We ran r2SCAN+rVV10 on the ligand transfer F* + HfCl4 → Cl* + HfFCl3, which hands Cl to a top La atom (originally bonded to 9 F) on LaF3(0001) (1.33 nm² cell) and found that its length of the new Cl-La bond in the product is 2.92 Å.